First-principles data

Ta5Mo4Ir [P4/mmm, no. 123] by DFT-r2SCAN => nearest neighbours (Ta–Mo) 2.75 Å, nearest neighbours (Ta–Ir) 2.79 Å
GdSiBO5 [P31] by DFT-r2SCAN => nearest neighbours (B–O) 1.44 Å, nearest neighbours (Si–O) 1.60 Å, nearest neighbours (Gd–O) 2.32 Å
Ca2CuAu4Ge3 [P-4m2, no. 115] by DFT-r2SCAN => nearest neighbours (Au–Ge) 2.48 Å, nearest neighbours (Cu–Au) 2.56 Å, nearest neighbours (Ca–Ge) 3.32 Å
Ni3Be2Si2 [R3m, no. 160] by DFT-r2SCAN => nearest neighbours (Ni–Be) 2.23 Å, nearest neighbours (Ni–Si) 2.24 Å
Gd2Co2Br [P-6m2, no. 187] by DFT-r2SCAN => nearest neighbours (Co–Co) 2.28 Å, nearest neighbours (Gd–Co) 2.92 Å, nearest neighbours (Gd–Br) 3.25 Å
CaYP7O20 [C2/c, no. 15] by DFT-r2SCAN => nearest neighbours (P–O) 1.46 Å, nearest neighbours (Y–O) 2.23 Å, nearest neighbours (Ca–O) 2.29 Å
Am2Ti3O8 [C2/m] by r2SCAN+U => nearest neighbours (Ti–O) 1.94 Å, nearest neighbours (Am–O) 2.35 Å
VMn2Rh3 [Pmmm, no. 47] by DFT-r2SCAN => nearest neighbours (Mn–Rh) 2.62 Å, nearest neighbours (V–Rh) 2.62 Å
Fe2Pt3Al [Cmmm, no. 65] by DFT-r2SCAN => nearest neighbours (Pt–Al) 2.62 Å, nearest neighbours (Fe–Pt) 2.63 Å
CuInSe2 [I-42m, no. 121] by r2SCAN+rVV10 => nearest neighbours (Cu–Se) 2.26 Å, nearest neighbours (In–Se) 2.63 Å
KNiFe2Br8 [P1, no. 1] by r2SCAN+U+rVV10 => nearest neighbours (Fe–Br) 2.32 Å, nearest neighbours (Ni–Br) 2.47 Å, nearest neighbours (K–Br) 3.23 Å
AgCu2RuF8 [P-1, no. 2] by DFT-r2SCAN => nearest neighbours (Cu–F) 1.88 Å, nearest neighbours (Ru–F) 1.97 Å, nearest neighbours (Ag–F) 2.28 Å
Ga3AlBr6 [Cmc2_1, no. 36] by r2SCAN+rVV10 => nearest neighbours (Al–Br) 2.29 Å, nearest neighbours (Ga–Br) 2.74 Å
Li6AgF12 [R-3, no. 148] by DFT-r2SCAN => nearest neighbours (Ag–F) 1.91 Å, nearest neighbours (Li–F) 1.91 Å
C2H14B2N2 [P2_1/c, no. 14] by r2SCAN+rVV10 => nearest neighbours (H–N) 1.02 Å, nearest neighbours (C–H) 1.09 Å, nearest neighbours (H–B) 1.21 Å
Y4AgZn3 [R-3m, no. 166] by DFT-r2SCAN => nearest neighbours (Y–Zn) 3.04 Å, nearest neighbours (Y–Ag) 3.11 Å